compound & space group & functional & total magnetic moment per atom [Bohr magnetons per atom] \\
\hline
rhombohedral Cs4MgCl6 & R-3c & r²SCAN+rVV10 & 0.00 \\